{"compound": "GeCO4", "space_group": "F-43m", "method": "DFT (PBEsol)", "bulk modulus [GPa]": 156}
{"compound": "gold", "space_group": "I4/mmm", "method": "EAM (force field)", "remark": "doubtful", "bulk modulus [GPa]": 167, "lab value": "Au (fcc, Fm-3m): bulk modulus = 171 GPa (298 K, from elastic constants)"}
{"compound": "In3PNSb", "space_group": "Imm2", "method": "MACE-MPA-0 (machine-learned potential)", "bulk modulus [GPa]": 66}
{"compound": "ordered In0.2Ga0.8As", "space_group": "R3m", "method": "PET-OMat-S (machine-learned potential)", "bulk modulus [GPa]": 56}
{"compound": "In3GaP4", "space_group": "P-43m", "method": "DFT (PBEsol)", "bulk modulus [GPa]": 70}
{"compound": "As1 Bi1 Ga2", "space_group": "P-4m2", "method": "DFT (PBEsol)", "remark": "doubtful: the cell is unstable against strain in DFT", "bulk modulus [GPa]": 53}
{"compound": "C1 La3 Tl1", "space_group": "Pm-3m", "method": "PET-MAD-S 1.6 (machine-learned potential)", "bulk modulus [GPa]": 63}
{"compound": "rock salt tin monosulfide", "method": "PET-OMAD-S (machine-learned potential)", "bulk modulus [GPa]": 62, "lab value": "SnS (alpha): bulk modulus = 36.6 GPa"}